## Mg$_4$PdPtH$_8$ (space group Cmmm, orthorhombic)
HSE06 results
remark: doubtful: it includes the strain energy of another functional's geometry
enthalpy of mixing ΔH$_{mix}$ from the I4/mmm end members Mg$_2$PdH$_4$ and Mg$_2$PtH$_4$: 0.224 meV atom⁻¹